First-principles data

compound & case & method & remark & result \\
\hline
α-cristobalite SiO$_{2}$ (101) with silanol number α$_{OH}$ = 4.9 nm⁻² (single silanols) & surface O atom (bonded to H and Si, and to In of the adsorbate; 0.1 Å above the adsorbate-free surface's top heavy atom) beside the adsorbed product of the step In-O-H* + Hf(NMe2)4 → In-O-Hf(NMe2)3* + HNMe2 (earlier: InMe3 binds at O-H and loses Me as CH4, then H2O replaces the grafted group's Me with OH, releasing CH4 (twice)), 0.61 nm⁻² coverage & r2SCAN+rVV10 & the product may have lower forms & bond length O-H 0.97 Å; bond length O-Si 1.66 Å; bond length O-In (to the adsorbate) 2.38 Å \\
bare Si0.5Ge0.5(100), with buckled dimers (p(2×2)) & reaction BCl3 → BCl2* + Cl*, 1.22 nm² cell, gas at 10 Pa & transition-state theory on rev-vdW-DF2//r2SCAN+rVV10 & this method missed its lab check on sticking probabilities; no saddle was found; one random arrangement of the alloy; the product can fall back, so it assumes a further step that takes 1 s & log10 of the net rate per site in s⁻¹, ignoring competing reactions (150 °C) 4.4; log10 of the net rate per site in s⁻¹, ignoring competing reactions (250 °C) 2.9; log10 of the net rate per site in s⁻¹, ignoring competing reactions (350 °C) 0.6; log10 of the net rate per site in s⁻¹, ignoring competing reactions (450 °C) -1.1 \\